{"compound": "LiZnVO4", "space_group": "P4122", "method": "PBE+U", "E_f [eV/atom]": -2.24}